The (110) surface of Heusler ScCu2Ga in Fm-3m (ending in ScCu2Ga over ScCu2Ga) was studied in r2SCAN, where its work function Φ equals 3.90 eV.

A (100)-oriented surface of monoclinic AuCrTe4 in #10 (top layer Te, then Te and AuCr) was studied in r2SCAN+rVV10, where its work function Φ equals 5.49 eV.

Within r2SCAN, the (10-10) surface of MoRu7 in P-6m2 (ending in 2 Ru over MoRu) is found to have a work function Φ of 4.70 eV.

Within r2SCAN, a (011)-oriented surface of orthorhombic La6Si7Br3 in #59 (top layer Br, then Si) is found to have a work function Φ of 3.13 eV.

A (001)-oriented surface of monoclinic TiW in #11 (top layer Ti3W, then 4 W) was studied in r2SCAN, where its work function Φ equals 4.42 eV.

A (201)-oriented surface of tetragonal Ce2Pt2In in #127 (top layer Pt, then Ce) was studied in r2SCAN, where its work function Φ equals 3.12 eV.

Within r2SCAN+rVV10, a (101)-oriented surface of tetragonal Ag2MnAlSe4 in #82 (top layer Se, then Mn) is found to have a work function Φ of 5.89 eV.

A (10-10)-oriented surface of hexagonal ZrMn6Ge6 in #191 (top layer ZrMn2Ge2, then 2 Ge) was studied in r2SCAN, where its work function Φ equals 4.21 eV.

Within r2SCAN, a (0001)-oriented surface of hexagonal YRhSn in #189 (top layer Rh2Sn3, then Y3Rh) is found to have a work function Φ of 4.52 eV.

The (011) surface of TiTa2C3 in Immm (ending in half a plane of Ti over C) was studied in r2SCAN, where its work function Φ equals 2.71 eV.

Within r2SCAN, a (101)-oriented surface of tetragonal BaPdPtSn2 in #129 (top layer 2 Ba, then PdSn) is found to have a work function Φ of 1.88 eV.

Within r2SCAN, the (001) surface of LaMgPdGe2 in I-4m2 (ending in MgPd over Ge) is found to have a work function Φ of 3.89 eV.

A (101)-oriented surface of orthorhombic Eu2BiS4 in #62 (top layer Bi, then S and Eu) was studied in r2SCAN, where its work function Φ equals 4.36 eV.

A (001)-oriented surface of orthorhombic Fe3Al2Si4 in #63 (top layer Si, then Si) was studied in r2SCAN, where its work function Φ equals 4.58 eV.

Within r2SCAN, a (10-11)-oriented surface of rhombohedral Y2Rh3Ge in #166 (top layer Y, then Rh2Ge) is found to have a work function Φ of 2.27 eV.

Within r2SCAN, a (111)-oriented surface of cubic La2Fe2O7 in #227 (top layer 3 O, then LaFe3) is found to have a work function Φ of 4.47 eV.

Within r2SCAN, a (0001)-oriented surface of rhombohedral ScTa4C5 in #166 (top layer a half-occupied layer of Sc, then C) is found to have a work function Φ of 2.98 eV.

A (010)-oriented surface of orthorhombic TiGeSi in #63 (top layer Ge, then Ti) was studied in r2SCAN, where its work function Φ equals 4.16 eV.

A (100)-oriented surface of tetragonal Y5Cu3 in #123 (top layer 2 Cu (out of Y2Cu2), then Y3Cu) was studied in r2SCAN, where its work function Φ equals 4.01 eV.

Within r2SCAN, a (111)-oriented surface of Heusler ScPd2Ga (top layer a half-occupied layer of Ga, then Pd) is found to have a work function Φ of 4.64 eV.

Within r2SCAN, a (210)-oriented surface of orthorhombic HfP2 in #62 (top layer Hf, then 2 P) is found to have a work function Φ of 4.34 eV.

Within r2SCAN, the (100) surface of VGa in P4/mmm (ending in V over Ga) is found to have a work function Φ of 3.80 eV.

Within r2SCAN, a (010)-oriented surface of orthorhombic Mn2CoGe in #44 (top layer Mn2CoGe, then Mn2CoGe) is found to have a work function Φ of 4.49 eV.

Within r2SCAN, a (112)-oriented surface of tetragonal Sr2Zn4InGe3 in #115 (top layer Ge, then Zn) is found to have a work function Φ of 3.81 eV.